{"compound": "beta-Ga2O3", "space_group": "C2/m", "system": "In(Ga)–Be(Ga) center, charge +1, spin 1, on the Ga site with 4 O at a mean 1.84 Å and the Ga site with 6 O at a mean 2.00 Å, about C1 symmetry", "method": "r2SCAN on HSE06 geometries", "net spin on all the Be atoms [electrons]": -0.02, "net spin on all the Ga atoms [electrons]": -0.04, "net spin on all the In atoms [electrons]": 0.00, "net spin on all the O atoms [electrons]": 2.06}
{"compound": "cubic diamond (C)", "system": "Mg(C)–Be(C) center, q = 0, S = 1, approx. C3v", "method": "r2SCAN on HSE06 geometries", "net spin on all the Be atoms [electrons]": 0.01, "net spin on all the C atoms [electrons]": 1.91, "net spin on all the Mg atoms [electrons]": 0.09}
{"compound": "Si", "system": "Be(Si) defect, q = -1, S = 1/2, approximate Cs symmetry", "method": "r2SCAN on HSE06 geometries", "remark": "probably depends on the cell's size", "net spin on all the Be atoms [electrons]": 0.09, "net spin on all the Si atoms [electrons]": 0.91}
{"compound": "4H-SiC", "space_group": "P63mc", "system": "Be on Si's site, 4H polytype, charge -1, spin 1/2, on the hexagonal site of Si, about Cs symmetry", "method": "PBEsol on HSE06 geometries", "net spin on all the Be atoms [electrons]": 0.05, "net spin on all the C atoms [electrons]": 0.88, "net spin on all the Si atoms [electrons]": 0.08}